monoclinic Gd2O3 (C2/m, no. 12)
functional: r2SCAN meta-GGA
density: 8.32 g/cm3
formation energy with respect to competing phases: 21 meV per atom
atomization energy per atom: 7.01 eV atom⁻¹
measured: density = 8.298 g/cm³ (monoclinic)

RbTbMo2O8 (C2/c, no. 15)
functional: HSE06 hybrid DFT
remark: 4f levels left out
calculated VBM–CBM gap: 4.84 eV

ScMg2Pt (Cmcm)
functional: r2SCAN meta-GGA
E_f: -0.70 eV atom⁻¹

La2CdO2Se2 (P42/nmc), (104) surface
functional: r2SCAN+rVV10
electron affinity (semilocal DFT): 2.39 eV
E_vac − E_VBM (semilocal DFT): 4.98 eV

ZnInAlS4 (P21/m)
functional: HSE06 hybrid DFT
calculated E_g (direct): 3.43 eV
calculated E_g^SOC: 3.26 eV

SrZnBi2 (I4/mmm), (112) surface
functional: r2SCAN+rVV10
surface energy: 0.70 J/m²

LiCu3 (Cmmm, no. 65), (021) surface plane
functional: the study of adsorption in HSE06+D4 (starting from r2SCAN's structures)
energy of adsorption of COOH from the D4-corrected HSE06 hybrid functional: -1.61 eV
energy of adsorption of HCOO from the D4-corrected HSE06 hybrid functional: -2.47 eV
HSE06-D4 relative adsorption energy ΔΔE_ads(COOH − HCOO): 0.862 eV

rhombohedral Bi2Se3
functional: HSE06 hybrid DFT
calculated E_g (direct): 0.88 eV
measured: band gap = 0.27 eV (tetradymite, 298 K)

Mn3CoSi (P2_13, no. 198)
functional: r2SCAN meta-GGA
density: 6.74 g/cm3
formation energy with respect to competing phases: 41 meV per atom
atomization energy per atom: 4.09 eV atom⁻¹
density of states at the Fermi level: 0.50 per eV per atom

BiScSe3 (Pnma, no. 62), elements: metals
functional: r2SCAN meta-GGA
lowest antisite pair formation energy: 0.87 eV

YZnAl (P6_3/mmc, no. 194), (11-24) surface plane
functional: r2SCAN meta-GGA
work function: 3.66 eV

GdCuZn2 (Cmcm, no. 63)
functional: r2SCAN meta-GGA
shear modulus of elasticity: 32 GPa
Young's modulus of elasticity: 85 GPa

Ba3Ru2O7 (I4/mmm, no. 139)
functional: r2SCAN+U
E_f: -2.14 eV atom⁻¹

thortveitite-type Mg2As2O7
functional: HSE06 with spin-orbit coupling where it matters, over all directions
CBM effective mass: 0.42 m0

corundum-type Mg4Ta2O9
functional: r2SCAN meta-GGA
depth of the electron polaron state below the conduction band minimum: 1.90 eV
energy gain on self-trapping of an excess electron: 0.66 eV

ordered ZnSn0.5Ge0.5As2 (I-4, no. 82)
functional: r2SCAN meta-GGA
calculated VBM–CBM gap: 0.48 eV